{"formula": "Fe₈Ga₂AlZn", "sg": "P1̄", "xc": "DFT-PBEsol", "enthalpy of mixing ΔH_mix from the C2/m end members Fe₄GaAl and Fe₄GaZn [meV atom⁻¹]": -0.801, "Poisson's ratio (Hill)": 0.325, "longitudinal sound velocity vl (polycrystalline) [km s⁻¹]": 5.833, "transverse elastic wave velocity in the polycrystal [km s⁻¹]": 2.971, "elastic Debye temperature θD [K]": 435.7}